- hydroxylated m-HfO2(-111) with terminal and bridging OH coverages of 2.3 and 2.3 nm⁻², surface O atom (bonded to Hf, and to Hf of the adsorbate; accepting an H bond from O; level with the adsorbate-free surface's top heavy atom) beside the adsorbed product of the step O-Hf(NMe2)3* + O → O-Hf(NMe2)2(NMeCH2)* + OH (earlier: Hf(NMe2)4 binds at O-H and loses NMe2 as HNMe2), adsorption density 0.76 nm⁻²: r2SCAN+rVV10 (remark: the product may have lower forms) d(O–Hf) 2.05 Å, surface–adsorbate O–Hf bond length 1.93 Å, H···acceptor distance of the hydrogen bond accepted from O 1.90 Å